Computed values

formula; symmetry; case; functional; D(E) averaged from about 0.4 eV below to about 0.4 eV above EF [states/eV per atom]
PtPdGeSi; No. 6; 1 + 1 superlattice; revPBE; 0.273